compound; case; theory; remark; result
cyclo[CCHCHCHCHCH]* → cyclo[CCCHCHCHCH]* + H* on Ir(111); -; rev-vdW-DF2; -; "dTS(C-H), breaking bond 1.23 Å; absolute value of the transition-state imaginary frequency, frozen slab 42 cm⁻¹; transition-state net Bader charge of the adsorbate -0.11 e; ΔE_ZPE‡ for the forward reaction -0.07 eV"
F⁻-induced Si–O bond scission in Si(CH3)2(OH)–OSiH3 (low-k SiCOH cluster model) in aqueous solution; 1 M etchant, 3 more waters treated explicitly, associative channel; ωB97M-V/SMD//B3LYP-D4; this method missed its lab check; "ΔEel(separated reactants → reactant complex) -46.1 kJ/mol; electronic energy of the Si–F bond-forming first transition state with respect to the separated reactants -3.9 kJ/mol; electronic energy of the intermediate adduct with respect to the isolated reactants -16.8 kJ/mol; electronic energy ΔE of the second TS (rupture of the Si–O bond) measured from the separated reactants -0.2 kJ/mol; electronic energy of the post-reactive complex measured from the reactants at infinite separation -24.5 kJ/mol"
a-In-Zn-O (cation ratio In:Zn = 1:3); "O atom (neighbours Zn at 1.90 Å (which has 3 O), Zn at 1.96 Å (4 O), Zn at 1.97 Å (4 O), Zn at 2.19 Å (5 O); 3.84 Å from the defect) at an O vacancy holding one H (charge 0; as H on metal; the missing O was bonded to 2 In and 2 Zn; nearest metals Zn at 2.0 Å, In at 2.1 Å, In at 2.4 Å, Zn at 3.0 Å and Zn at 3.1 Å)"; DFT-r2SCAN; "not checked against measurements; a learned potential made the glass; this form is never the stable one in HSE06"; "Fermi contact coupling A_iso of ¹⁷O -32.2 MHz; smallest-magnitude principal value of the ¹⁷O hyperfine tensor -19.9 MHz; intermediate-magnitude principal value of the ¹⁷O hyperfine tensor -20.2 MHz; ¹⁷O hyperfine coupling Azz (largest-magnitude principal value) -56.4 MHz"
interstitial H in amorphous Ga-Zn oxide (Ga:Zn = 5:1); 174-atom sample no. 7; HSE06 (relaxed in HSE06) + transition-state theory with r2SCAN prefactors; "a learned potential made the glass; the activation energy is too high, to judge by measurements"; "log10 of the defect diffusion coefficient in cm²/s for charge state +1 at 100 °C -16.9; log10 of the defect diffusion coefficient in cm²/s for charge state +1 at 200 °C -13.6; log10 of the defect diffusion coefficient in cm²/s for charge state +1 at 300 °C -11.5; log10 of the defect diffusion coefficient in cm²/s for charge state +1 at 400 °C -10.0"
Si-I; substitutional tin next to the carbon interstitial, charge +1, spin 1/2, about Cs symmetry, nucleus: Si with 1 C at 1.83 Å, 3 Si at 2.33 to 2.65 Å and 1 Sn at 2.70 Å, 1.83 Å from the atom with the most spin; PBEsol on HSE06 geometries; "sensitive to the k-mesh; rough, as it's sensitive to the k-mesh; the isotropic part lacks core polarization"; "isotropic hyperfine interaction with the ²⁹Si nucleus 11.3 MHz; axial component b of the ²⁹Si hyperfine tensor (A∥ = a + 2b) 0.26 MHz"
[Zn(C5H5N)(H2O)5]²⁺ in aqueous solution; "octahedral, singlet, ligand bound by 1 ring N; ligand, in any protonation state: pyridine"; B3LYP-D4/C-PCM with no outer waters; -; "length of the O–H bond to the most positive H atom 0.971 Å; zero point energy EZP 557.2 kJ/mol; coordination number of the Zn center 6"
vacuum-separated Hf0.5Zr0.5O2 (100) slab containing 6 cation layers and constructed from the monoclinic structure (space group P21/c); alternating Hf/Zr layers, coverage of 4 H2O per 27 Å² surface cell on each side; one-shot HSE06 on r2SCAN+rVV10 orbitals and geometries; "not checked against measurements; some molecules are loosely bound and turn easily; sensitive to the arrangement of H; the k-mesh can miss a band edge"; "depth of the valence band maximum below the higher of the two surface vacuum levels 8.50 eV; ionization energy of the surface with the lower vacuum level 8.41 eV; EA (higher-vacuum-level surface) 2.89 eV; electron affinity of the surface with the lower vacuum level 2.81 eV; theoretical energy band gap (counting any surface states) 5.60 eV"
first TS of the aqueous B(OH)2-OB(OH)2 + H3PO4 reaction (B-O bond breaking, cluster model of B2O3); "3 further explicit waters, etchant at 1 mol/L, associative path; at this point: B-O forms"; B3LYP-D4/C-PCM; -; "B–O distance to the leaving group 1.420 Å; imag. freq. (abs. value) 195 cm⁻¹; bond-forming B–O distance 1.857 Å; bond angle between the attacking and departing groups 102 degrees"
interstitial H in amorphous In-Ga-Zn-O with an In:Ga:Zn atomic ratio of 10:1:1; realization no. 4 of the 177-atom cell; HSE06 (relaxed in HSE06); "a learned potential made the glass; not checked against measurements; the RPA puts such levels lower in energy"; "thermodynamic transition level (+1/-1) below EC (most favorable site per charge state, only hydride configurations at q = -1) -1.11 eV; trap depth below EC of the (+1/-1) level, with the energetically preferred site taken for each charge -0.89 eV"
one Hf atom on free-standing graphene with a divacancy whose 4 rim atoms are replaced by O; -; rev-vdW-DF2 on r2SCAN+rVV10 geometries; the same calculation in r2SCAN+rVV10 missed its lab check; "energy at the penetration transition state, referenced to the free atom -4.38 eV; energy at the top of the pass-through path measured from the adatom state on the pristine monolayer -2.77 eV"
gas-phase reaction AlH2(MeCp) → AlH3 + cyclo[C(CH2)CHCHCHCH]; -; optB88-vdW//PBE0-D3(BJ); the same calculation in ωB97M-V missed its lab check; reaction enthalpy at 298 K 178.2 kJ/mol
gaseous cyclohexanone; -; binary-encounter-Bethe (BEB) theory on Hartree-Fock orbitals with an ωB97M-V threshold; not checked against measurements; "total electron-impact ionization cross section Q_ion(10 eV) 0.0879 Å²; total electron-impact ionization cross section Q_ion(12 eV) 0.321 Å²; total electron-impact ionization cross section Q_ion(15 eV) 1.24 Å²; total electron-impact ionization cross section Q_ion(20 eV) 4.14 Å²; total electron-impact ionization cross section Q_ion(30 eV) 9.10 Å²; total electron-impact ionization cross section Q_ion(50 eV) 13.7 Å²"
carbon–barium neutral-atom pair in isolation; lowest state found, referenced to the free atoms; scalar-relativistic MP2; not checked against measurements; "pair interaction energy at an interatomic distance of 1 Å 63.67 eV; pair interaction energy at an interatomic distance of 1.1 Å 39.22 eV; pair interaction energy at an interatomic distance of 1.2 Å 23.62 eV; pair interaction energy at an interatomic distance of 1.3 Å 13.85 eV; pair interaction energy at an interatomic distance of 1.4 Å 7.738 eV; pair interaction energy at an interatomic distance of 1.5 Å 3.883 eV"
In-Ga-Zn oxide (amorphous, 5:1:3 metal atomic ratio); "O atom (neighbours Ga at 1.88 Å (which has 3 O), Ga at 1.91 Å (4 O), Zn at 2.10 Å (5 O), In at 2.33 Å (5 O); 2.9 Å from the defect) at an O vacancy (charge +1; the missing O was bonded to 1 Ga and 2 Zn; nearest metals Ga at 1.8 Å, Zn at 2.0 Å, Zn at 2.2 Å, In at 2.9 Å and Ga at 3.4 Å)"; HSE06 on r2SCAN geometries; "a learned potential made the glass; this form is never the stable one in HSE06"; "integrated s spin density within the atom's PAW sphere 0.004 electrons; on-site p spin magnetisation within the PAW radius 0.035 electrons"
TiCpCl2 adsorbed on Al-terminated Al3Ti(110); -; optB88-vdW//rev-vdW-DF2; the same calculation in rev-vdW-DF2 missed its lab check; ΔEf [Ti(s), CH4(g), HCl(g), H2(g) reference] 0.58 eV
In-Ga-Zn oxide (amorphous, 3:2:1 metal atomic ratio); "O atom (bonded to 3 In; 2.87 Å from the defect) at an O vacancy (charge 0; the missing O was bonded to 3 In and 1 Ga; nearest metals Ga at 1.4 Å, In at 1.8 Å, In at 2.3 Å, In at 2.9 Å and Ga at 3.7 Å)"; DFT-r2SCAN; "not checked against measurements; a learned potential made the glass; the structure isn't a minimum in HSE06; with the core hole its sign may differ"; "initial-state oxygen 1s core-electron binding energy minus its mean value in the film without defects -0.24 eV; O 1s binding energy shift without final-state effects, relative to the same atom in the absence of the defect 0.07 eV"